DFT results

Crystal; Symmetry; Functional; Result
LaAgCdP2; P3m1; DFT (r2SCAN); "volumetric mass density 6.21 g/cm^3; E_compound − E_competing phases -22 meV atom⁻¹; E_coh 3.77 eV/atom"
monoclinic Tc₃NiP₄; Pm, No. 6; DFT (LDA); "shear elastic modulus 127 GPa; modulus of elasticity 323 GPa"